Computed values

Within r²SCAN, Cu on Hf's site in monoclinic HfO2 (P21/c) (net spin 1 μB at charge 0 and 2 μB at charge -1, in a metastable form at charge -1) (remark: the same atoms are lower as another defect; a lower electronic state was found; such values missed their lab check) is found to have a relaxation energy (charge -1, from the geometry of charge 0) of 1.61 eV.
Mg substituting for Ge (Mg<sub>Ge</sub>) in α-quartz germanium oxide was studied in HSE06, where its zero phonon line (electron capture at charge -1) equals 2.98 eV, its relaxation energy (electron capture at charge -1) equals 1.24 eV, its mean phonon energy (electron capture at charge -1) equals 68 meV, its lower bound on the Huang Rhys factor (electron capture at charge -1) equals 18.1, its classical barrier to nonradiative capture (electron capture at charge -1) equals 0.61 eV and its emission peak if radiative (electron capture at charge -1) equals 1.74 eV.